First-principles data

vdW-DF2 gives ZrSn₃S₇Te (P3m1) (uniaxial strain ∥ [11̄00]: +1.6%) a DOS near EF (about ±0.4 eV) of 0.185 states/eV per atom.
GGA-PBEsol predicts that Zr₂TiCo₃Cu₆ (Fmmm) ((001) biaxial strain, ε = -0.8%) has a DOS near EF (about ±0.4 eV) of 0.391 states/eV per atom, a strain energy per atom of 1.132 meV/atom and a ⟨σ∥⟩ (tension positive) of -1.648 GPa.
r²SCAN gives TaWB (P4/mbm) a DOS near EF (about ±0.4 eV) of 0.385 states/eV per atom, a VRH shear modulus G of 185.7 GPa, a modulus of elasticity (Hill average) of 460.2 GPa, a single-crystal elastic constant C11 of 555.1 GPa, a single-crystal elastic constant C12 of 126.1 GPa and a single-crystal elastic constant C13 of 196.5 GPa.
HSE06+D3(BJ) predicts that C₁₈H₈N₄Te₂ (C2/m) has a DOS near EF (about ±0.4 eV) of 0.066 states/eV per atom.
HSE gives Ti2PtAl3 (P63/mmc) (+3% biaxial strain in the (0001) plane) a DOS near EF (about ±0.4 eV) of 0.311 states/eV per atom, a near-EF spin polarization of -10.43 % and a largest local magnetic moment (spin contribution) of 1.074 μ_B.
GGA-PBEsol predicts that BaV3O8 (C2/m) has a DOS near EF (about ±0.4 eV) of 0.309 states/eV per atom, a near-EF spin polarization of 77.82 % and a largest local magnetic moment (spin contribution) of 0.806 μ_B.
LDA+SOC predicts that Zr₂FeIn₃ (P6₃/mmc) (using the Zr₂FeAl₃ cell parameters) has a DOS near EF (about ±0.4 eV) of 0.839 states/eV per atom and a maximum magnitude of the site-projected orbital moment of 0.006 μ_B.
GGA-PBEsol predicts that Mn3FeCo2Ni6 (Pmm2) has a DOS near EF (about ±0.4 eV) of 1.233 states/eV per atom, a near-EF spin polarization of 16.03 % and a largest local magnetic moment (spin contribution) of 2.738 μ_B.
optB88-vdW gives WSi₂ (Pnma) a DOS near EF (about ±0.4 eV) of 0.103 states/eV per atom.
GGA-PBEsol predicts that Cr₂B (Fddd) ((001) biaxial strain, ε = +1.2%) has a DOS near EF (about ±0.4 eV) of 0.823 states/eV per atom, a strain energy per atom of 5.327 meV/atom and a ⟨σ∥⟩ (tension positive) of 7.665 GPa.
HSE predicts that GdAg₂In (P4/mmm) (P4/mmm-ordered, unlike-pair fraction 67%) has a DOS near EF (about ±0.4 eV) of 0.434 states/eV per atom, a near-EF spin polarization of 15.72 % and a largest local magnetic moment (spin contribution) of 7.362 μ_B.
MS-PBEl predicts that HfWSi₂C₄ (P3m1) (P3m1-ordered, unlike-pair fraction 20%) has a DOS near EF (about ±0.4 eV) of 0.347 states/eV per atom.